Calculated properties

| Formula | System | Method | Remark | Transition level above valence band of monoclinic HfO2 (+2/+1) [eV] |
|---|---|---|---|---|
| O vacancy with added H near the interface of monoclinic HfO2(001) on amorphous SiO2 | z = 0.7 Å into m-HfO2, with z = 0 at interface 1 | TASK | one site in one model; a metastable level in HSE06; the passivant doesn't stay bonded at the defect; a nearby site is lower; a lower state of another sort isn't counted; its depth differs with its charge; the same calculation in HSE06 missed its lab check | 0.40 |